Computed values

RbUO3 (Pm-3m), K substituting for Rb, 1 in 7
functional: r2SCANh
remark: doubtful
calculated maximum gap around the Fermi energy: 2.606 eV

Fe2NiTe2, Ga_{Fe} in a sheet, 1/8 substitution
functional: LDA
remark: doubtful
workfunction: 4.2 eV

Zr3Ir2PdAl3, thin (10-10)-oriented layer, approximately 12 Å thick, indexed in the ordered unit cell, with Ti on the outermost Zr sites
functional: LDA
workfunction: 4.0 eV

EuGa2Al2 (I4/mmm)
functional: HSE06
DOS near EF (about ±0.4 eV): 0.271 states/eV per atom
DOS spin polarization near EF: 14.34 %
highest spin moment of any atom: 6.971 μB

Sc3Hf2ZrN6(010) surface (C2/m), film 14.3 angstroms in thickness
functional: HSEsol
remark: doubtful: it includes the strain energy of another functional's geometry
surface energy: 3.3 J m-2

Ir4Pt2Al3Co3 (I4/mmm)
functional: PBEsol
mass per unit volume: 14.91 g/cm³
mean NN distance: 2.603 Å
a-axis lattice constant: 3.854 Å
c-axis length: 21.25 Å
average distance from Al to its 12 nearest neighbors: 2.653 Å
average distance from Co to its 12 nearest neighbors: 2.653 Å

Ba4SrB3N6 (Im-3m), K_{Ba}, 1/8 substitution
functional: PBEsol
DOS near EF (about ±0.4 eV): 0.359 states/eV per atom

Mg2Zn4S3Se3 (Pm), Cl_{Se} (site 3 of 3), 1/6 substitution
functional: PBEsol
substitution energy: 1.1 eV

Au5Ag2 (P-1), neutral Au-on-Ag antisite, 28-atom cell, Ag-rich
functional: GAM
remark: doubtful: it includes the strain energy of another functional's geometry
formation energy E_f: 0.1 eV

MnFe2Pt(100) surface (I4/mmm), film 3.6 angstroms in thickness
functional: MACE-MPA-0 (machine-learned potential)
remark: not the ground state
surface energy: 2.0 J m-2

Ta2W3S8Se2 (Cm), 2D slab, 1 ML
functional: BEEF-vdW
CBM depth below vacuum: 5.7 eV

Ce2Pd2Pb (P4/mbm), (100) surface, 7.8 Å film
functional: HSEsol
DOS near EF (about ±0.2 eV): 0.978 states/eV per atom

CaCdI4 (C2/m), 2D slab, 2 monolayers
functional: HSE06+D3
valence band maximum below the vacuum level: 7.2 eV

Sc2CoAs(010) surface (Amm2), film 10.7 angstroms in thickness
functional: r²SCAN
surface energy: 1.3 J m-2

NbPd7(100) surface (I4/mmm), film 9.8 angstroms in thickness
functional: r2SCAN+SOC
DOS near EF (about ±0.2 eV): 0.641 states/eV per atom

Hf3ZrC2N2 (R3m)
functional: r²SCAN
a-axis lattice constant: 3.252 Å
c-axis length: 31.93 Å
mass per unit volume: 11.56 g/cm³
mean NN distance: 2.288 Å
shortest nearest-neighbor distance: 2.270 Å

Ti4CrWGa4 (P4/m)
functional: PBEsol
DOS near EF (about ±0.4 eV): 0.670 states/eV per atom
DOS spin polarization near EF: -18.61 %
highest spin moment of any atom: 2.428 μB
formation energy referenced to the P4/mbm phases of Ti2CrGa2 and Ti2WGa2: -14.51 meV per atom

langasite-type Pb3Mn3P2TeO14, N_{P}, 1/4 substitution
functional: PBEsol
remark: not the ground state
calculated maximum gap around the Fermi energy: 1.034 eV
calculated E_LUMO − E_HOMO: 1.034 eV

TiPt8(100) surface (I4/mmm), film 16.6 angstroms in thickness
functional: r²SCAN
workfunction: 5.2 eV

BaWO4 (P21/m), N_{O} (site 2 of 3), 1/16 substitution
functional: LDA
total spin moment per cell: 1 μB
highest spin moment of any atom: 0.597 μB

PdNiSn2(11-20) surface (P-3m1), film 8.0 angstroms in thickness
functional: PBEsol
workfunction: 4.5 eV

Ti2Co3Al (P4/mmm), V_{Al}×, 24-atom simulation cell, with respect to the elemental phases
functional: PBEsol
formation energy E_f: 3.0 eV

Zr5RuFe4(110) surface (P4/mmm), film 4.5 angstroms in thickness
functional: r²SCAN
surface energy: 1.8 J m-2

Nb2Mo2CN3(110) surface (P2/m), film 10.2 angstroms in thickness
functional: HSE06
remark: doubtful: it includes the strain energy of another functional's geometry
surface energy: 2.6 J m-2